Computed values

DFT-r2SCAN gives CaCuSi3 [Cmmm] a net magnetic moment of 0.00 μB/atom.
DFT-r2SCAN gives the manganese vanadium germanide Mn2VGe [Fm-3m] a net magnetic moment of 1.23 μB/atom.
DFT-HSE06 predicts that Ce2Nd2O7 [Fd-3m] (remark: 4f moments left out) has a net magnetic moment of 0.00 μB/atom.
DFT-HSE06 predicts that orthorhombic CrO3Y has a net magnetic moment of 0.00 μB/atom.
DFT-r2SCAN predicts that intermetallic Co6Ni5 [P-1] has a net magnetic moment of 1.32 μB/atom.
DFT-r2SCAN predicts that the potassium palladium selenide K2Pd3Se4 [Fddd] has a net magnetic moment of 0.00 μB/atom.
DFT-r2SCAN gives the barium gallium aluminum oxide BaGaAlO4 [C2] a net magnetic moment of 0.00 μB/atom.
r²SCAN+rVV10 gives CsNa5Bi2 [P3m1] a net magnetic moment of 0.00 μB/atom.
DFT-r2SCAN gives intermetallic Mg36FeIr17 [P4/mmm] (remark: the magnetic order is undecided) a net magnetic moment of 0.00 μB/atom.
DFT-r2SCAN gives intermetallic Sc5Pt2 [Ibam] a net magnetic moment of 0.00 μB/atom.
r²SCAN+rVV10 predicts that the mercury zinc telluride HgZn2Te3 [Imm2] has a net magnetic moment of 0.00 μB/atom.
r²SCANh gives O32Si8SnZn15 [P1] a net magnetic moment of 0.00 μB/atom.
r²SCAN+rVV10 gives the strontium thulium niobium oxide Sr2TmNbO6 [Imm2] (remark: 4f moments left out) a net magnetic moment of 0.00 μB/atom.
r²SCAN+rVV10 predicts that intermetallic Ag6Cd2Sn [P-1] has a net magnetic moment of 0.00 μB/atom.
r²SCAN+rVV10 gives orthorhombic O3SnSr [Pnma] a net magnetic moment of 0.00 μB/atom.
r²SCAN+rVV10 predicts that AuSi [Pnma] has a net magnetic moment of 0.00 μB/atom.